At the DFT-r2SCAN level, alpha-Zr2N2S (01-11) (top layer N, then Zr, from the bulk band edges) shows an electron affinity of 4.22 eV.
At the DFT-r2SCAN level, a randomly mixed alloy of Co2Fe0.5V0.5Al (#225) shows a mean nearest neighbour distances (Co–Fe) of 2.47 Å and a mean nearest neighbour distances (Co–V) of 2.46 Å.